tetragonal Sr2RuNbO6 (space group #123), +2% uniaxial strain along [110], other dimensions held / GGA-PBE / magnetic moment 0.12 μB per atom
trigonal cobalt iodide (space group #164), at 1 GPa / rev-vdW-DF2 / magnetic moment 0.33 μB per atom
orthorhombic TiTaO4 (space group #65) / GGA-PBEsol / magnetic moment 0.10 μB per atom
tetragonal MnCo4Ni3 (space group #115), -0.8% biaxial strain in the (100) plane / GGA-PBEsol / magnetic moment 1.34 μB per atom
Co2PtPd (space group Pmmm), -0.75% biaxial strain in the (001) plane / GGA-PBEsol / magnetic moment 1.09 μB per atom
cubic tetramanganese nitride (space group #221), +1.2% biaxial strain in the (111) plane / GGA-PBE (remark: doubtful) / magnetic moment 0.30 μB per atom; vs experiment: unstrained Mn4N (Pm-3m): saturation moment per atom 0.192 μB (0 K)
cubic manganese hexafluorozirconate / MS2 / magnetic moment 0.62 μB per atom
trigonal CrPCl (space group #156) / r2SCAN+rVV10 / magnetic moment 0.67 μB per atom
trigonal Cr2MoN3 (space group #164) / GGA-PBE / magnetic moment 0.88 μB per atom
spinel tricobalt tetroxide / LDA+U / magnetic moment 0.49 μB per atom
spinel cobalt chromite (space group #227) / PBE+U / magnetic moment 0.43 μB per atom; vs experiment: saturation moment per atom 0.0257 μB (spinel)
monoclinic Sr2VOF6 (space group #9) / r2SCAN meta-GGA / magnetic moment 0.10 μB per atom
orthorhombic MnFeNi2P2 (space group #31) / DFT-LDA / magnetic moment 0.55 μB per atom
TlCoHfF7 (space group Cmcm) / r2SCAN meta-GGA / magnetic moment 0.30 μB per atom
tetragonal Ba2TiVO6 (space group #123) / LAK / magnetic moment 0.10 μB per atom
BaSrFeBiO6 (space group F-43m), at 6 GPa / HSE06 hybrid DFT (remark: not the ground state) / magnetic moment 0.31 μB per atom
orthorhombic MnFeCoPd (space group #38), +3% biaxial strain in the (001) plane / GGA-PBE / magnetic moment 2.19 μB per atom
cubic Ca2Ni21B6 (space group #225) / GGA-PBE / magnetic moment 0.00 μB per atom
orthorhombic FePtB2 (space group #38), on the lattice of FeNiB2 / GGA-PBE / magnetic moment 0.20 μB per atom
MgMn6Ga3As3 (space group P-6m2) / GGA-PBE / magnetic moment 0.97 μB per atom
orthorhombic yttrium chromite (space group #62) / mBJ (remark: not the ground state) / magnetic moment 0.60 μB per atom
trigonal CoAl2 (space group #164), at 4 GPa / GGA-PBE / magnetic moment 0.13 μB per atom
Co2Ni2PtSi3 (space group Pm) / GGA-PBE / magnetic moment 0.16 μB per atom
monoclinic MnFeGaAs (space group #4), +2.25% biaxial strain in the (010) plane, other dimensions held / GGA-PBE / magnetic moment 0.78 μB per atom